First-principles data

a shorted capacitor of polar (Pca21) ZrO2 (001) between Ta-ended TaC(111) electrodes, 8 cation planes thick, rock-salt TaC strained to fit the film, abrupt single-domain model, polarization counted from cubic fluorite, at the interface that the polarization points away from by r2SCAN+rVV10 (remark: not checked against measurements) => areal density of contacts from the film's O to the electrode's Ta 22.5 per nm², shortest length of contacts from the film's O to the electrode's Ta 2.12 Å, mean length of contacts from the film's O to the electrode's Ta 2.22 Å, areal density of contacts from the film's Zr to the electrode's Ta 23.8 per nm², shortest length of contacts from the film's Zr to the electrode's Ta 3.00 Å, mean length of contacts from the film's Zr to the electrode's Ta 3.54 Å
a-SiO2 with an OH site density of 4.1 sites/nm², reaction [C2F3O2]* + MoCl5 → Cl* + [C2F3O2]MoCl4 at a full inhibitor layer of CF3COOH (bound by CF3COOH + OH* → C2O2F3* + H2O; 3.4 per nm²), less one molecule per cell,, 1.45 nm² cell, gas at 10 Pa by transition-state theory on HSE06-D3(BJ)//r2SCAN+rVV10 (remark: not checked against measurements; one patch of a glass that a learned potential made; the slab has a lower form; with estimated vibrations) => log10 of the net rate per site in s⁻¹, ignoring competing reactions (250 °C) -14.4, log10 of the net rate per site in s⁻¹, ignoring competing reactions (400 °C) -11.4, log10 of the net rate per site in s⁻¹, ignoring competing reactions (550 °C) -9.5
4-layer MoS2 with AbA BcB CbC BcB stacking, sites lettered from the bottom, anions in capitals by rev-vdW-DF2 with spin-orbit coupling (remark: not checked against measurements) => calculated band gap 1.0 eV
reaction Ti(C2H5)CpCl2* → TiCpCl2* + C2H5* on Al-terminated Al3Ti(110) by rev-vdW-DF2 (remark: this method missed its lab check; a bond is so stretched that an adsorbate may be little more than its pieces; the barrier may be far too high, as the path may not begin at the reactant's lowest pose) => activation barrier from the adsorbed reactant 0.97 eV
InGaZnO4 with an amorphous structure, Zn atom (bonded to 4 O; 3.32 Å from the defect) at an O vacancy (charge +2; the missing O was bonded to 2 In, 1 Ga and 1 Zn; nearest metals In at 2.3 Å, Zn at 2.4 Å, In at 2.5 Å, Ga at 2.8 Å and Zn at 3.3 Å) by DFT (r2SCAN) (remark: not checked against measurements; a learned potential made the glass; without the cell's charged background, about 0.2 eV higher per unit of positive charge; with the core hole its sign may differ) => initial-state Zn 1s binding-energy shift (relative to its element's mean in the defect-free film) 0.27 eV, initial-state Zn 1s binding-energy shift (relative to the same atom without the defect) 0.35 eV
gas-phase dissociative electron attachment e⁻ + MeN=CH2 → H2CN + CH3⁻, parent molecule: N-methylmethanimine by PBE0-D3(BJ)//ωB97X-D3(BJ) (remark: not checked against measurements) => thermochemical threshold energy at 0 K 3.08 eV
(-111)-oriented monoclinic HfO2 after surface hydroxylation (2.3 × 10¹⁴ terminal and 2.3 × 10¹⁴ bridging OH groups/cm²), intact adsorbed Si(OEt)4, coverage 0.76 per nm² by r2SCAN on r2SCAN+rVV10 geometries => shift of the vacuum level by the adsorbate (relative to the adsorbate-free surface) -0.60 eV
hydroxylated wurtzite ZnO(0001), with 5.6 bridging OH per nm² by HSE06//r2SCAN+rVV10 (remark: the slab has an unscreened polarization field; a thin slab's edges, which may be those of its other face) => valence band maximum relative to the vacuum level -4.99 eV, conduction band minimum relative to the vacuum level -2.13 eV